Relaxed structures from a DFT study of the aqueous cleavage of the Ge-Se bond of GeH2(OH)-SeGeH3 (a cluster model of GeSe) by HBr; 3 further explicit waters, its parts already together

They can include metastable forms and fragments. Learned potentials proposed many of the starting structures.

The reactants' complex (1 Br, 2 Ge, 13 H, 4 O and 1 Se atoms, singlet), relaxed in B3LYP-D4 in a continuum of water:
21
pbc="F F F"
O 0.918 -1.584 -0.267
Ge -0.5 -2.528 0.399
Se -2.418 -1.135 0.574
Ge -1.485 0.547 2.015
Br 2.923 -0.178 1.869
O -1.738 1.079 -1.914
O 2.079 2.057 -0.366
O 0.747 0.414 -1.831
H 1.5 -1.215 0.448
H -0.805 -3.593 -0.656
H -0.057 -3.035 1.777
H -0.818 -0.152 3.208
H -2.695 1.388 2.447
H -0.476 1.379 1.214
H 0.769 -0.434 -1.238
H -2.158 0.866 -2.763
H -2.108 0.431 -1.275
H 2.404 1.456 0.352
H 2.88 2.401 -0.792
H 1.268 1.123 -1.303
H -0.23 0.711 -1.898

The products' complex (1 Br, 2 Ge, 13 H, 4 O and 1 Se atoms, singlet), relaxed in B3LYP-D4 in a continuum of water:
21
pbc="F F F"
O 1.305 0.599 1.422
Ge 0.099 1.315 2.534
Se -2.67 -1.726 0.55
Ge -2.413 -0.367 -1.412
Br -1.45 2.52 1.198
O 1.819 1.476 -1.128
O 0.781 -1.856 0.487
O 1.578 -1.112 -2.05
H 1.668 1.271 -0.174
H 0.824 2.368 3.367
H -0.705 0.224 3.24
H -3.497 0.722 -1.412
H -1.009 0.247 -1.43
H -2.612 -1.354 -2.572
H 1.734 -0.166 -1.806
H 1.068 -0.328 1.126
H 2.709 1.858 -1.168
H -0.194 -1.944 0.477
H 1.034 -1.688 -0.454
H 2.453 -1.461 -2.281
H -2.523 -0.599 1.488
